According to r2SCAN, HfTiGe2 (Amm2) (remark: doubtful) has a density of electronic states g(E) within roughly 0.4 eV on either side of the Fermi level of 0.444 states/eV per atom.

At the PBEsol level, an orthorhombic N₄Ta₃W(1 0 0) slab (#44) (7.3 Å thick film) shows a work function Φ of 4.59 eV.